{"compound": "dried amorphous SiO2, with strained, exposed Si and 1.4 free OH per nm²", "system": "tricarbonyl(trimethylenemethane)ruthenium adsorbed on a full inhibitor layer of aniline (bound by aniline → C6H6N* + H*; 1.4 per nm²), 1.45 nm² cell", "method": "transition-state theory on ωB97M-V//r2SCAN+rVV10", "remark": "not checked against measurements; one patch of a glass that a learned potential made; the slab has a lower form; with estimated vibrations", "Arrhenius E_a for molecular desorption at 250 °C [eV]": 0.59, "log10 of the first-order rate constant for molecular desorption in s⁻¹ at 150 °C": 10.5, "log10 of the first-order rate constant for molecular desorption in s⁻¹ at 250 °C": 11.8, "log10 of the first-order rate constant for molecular desorption in s⁻¹ at 350 °C": 12.7}
{"compound": "low-density amorphous structure of InGaZnO4 at 5.53 grams per cubic centimetre", "system": "O atom (bonded to 2 In and 2 Zn; 3.28 Å from the defect) at interstitial H (charge -1; as H on metal; nearest metals In at 1.9 Å, In at 2.3 Å, Ga at 3.2 Å, In at 3.2 Å and In at 3.3 Å)", "method": "HSE06 on r2SCAN geometries", "remark": "such values missed their lab check; a learned potential made the glass; usually not the lowest form at this charge; the sign means little, as η is near 1", "¹⁷O C_Q [MHz]": -1.80}